crystal  case  functional  work function [eV]
Ag4Cu  (0001)-oriented slab, approx. thickness: 11 Å, orientation: {111} (parent cubic basis), substitution: Pd for outermost Ag  DFT (PBEsol)  5.37